First-principles data

With PET-OMAD-S+D3(BJ) (machine-learned potential), we obtain for ZnCdS2 (P3m1, no. 156) a volume of 21.3 Å^3/atom.
With PET-MAD-S 1.6+D3(BJ) (machine-learned potential), we obtain for Ga2Sc2YN5 (Imm2, no. 44) a volume of 11.3 Å^3/atom.
Calculations on SnGe3Te4 (C2/m, no. 12) with DFT (r2SCAN) yield a volume of 28.0 Å^3/atom.
With CHGNet 0.3.0 (machine-learned potential), we obtain for CaMgO2 (R-3m, no. 166) a volume of 11.8 Å^3/atom.